a Janus WSSe homobilayer with atomic sequence S-W-Se-Se-W-S and stacking sequence AbA BcB from bottom to top (at 4 GPa vertical pressure, sites listed from the bottom up, capitals for anions) was studied in rev-vdW-DF2 (remark: not checked against measurements), where its electrostatic potential step (vacuum above minus below) equals -80.1 mV, its interlayer shear mode of rigid layers equals 24.4 cm-1, its interlayer breathing mode of rigid layers equals 43.1 cm-1, its splitting of the top two valence bands at K equals 108 meV and its mean electrostatic potential at the upper layer's atoms minus the lower's equals -76.1 mV. Within optB86b-vdW, a bilayer of GaSe-type Ga2SSe (Se-Ga-Ga-S from the bottom) on PtSe2 in AbC BaaB stacking (sites lettered from the bottom, anions in capitals, strained to a common lattice) (remark: not checked against measurements) is found to have an electrostatic potential step (vacuum above minus below) of -141.6 mV, an interlayer shear mode of rigid layers of 15.1 cm-1 and an interlayer breathing mode of rigid layers of 26.3 cm-1. Within rev-vdW-DF2, a bilayer of GaSe-type Ga2SSe (Se-Ga-Ga-S from the bottom) on HfS2 in AbC CaaC stacking (stacking sequence read from the bottom up, capital letters denote anions, lattice-matched by strain) (remark: not checked against measurements) is found to have an electrostatic potential step (vacuum above minus below) of -133.9 mV. Within rev-vdW-DF2, a bilayer of GaSe-type GaInSe2 (Se-Ga-In-Se from the bottom) on SnSe2 in AbC CbbC stacking (sites lettered from the bottom, anions in capitals, strained to a common lattice) (remark: not checked against measurements) is found to have an electrostatic potential step (vacuum above minus below) of -124.3 mV.